Calculated properties

[r2SCAN+SOC] trigonal titanium aluminide (P3m1), Ta-on-Ti substitution (Ta_Ti) (site 1 of 5), on 1 of 20 sublattice sites (remark: doubtful: it includes the strain energy of another functional's geometry): substitution energy = 0.32 eV
[MS1] ZrMoCN (P3), neutral Mo-on-Zr antisite (3-fold site), 36-atom cell: density of states within about 0.4 eV of the Fermi level = 0.382 states/eV per atom